HSE06 predicts that Li2Au (Pnma, no. 62) (remark: doubtful: it includes the strain energy of another functional's geometry) has an energy difference ΔE with respect to the Immm phase of 5.76 meV per atom. HSE06 gives AuIF6 (Fm-3m, no. 225) (remark: doubtful: it includes the strain energy of another functional's geometry) an energy difference ΔE with respect to the Immm phase of -0.12 meV per atom.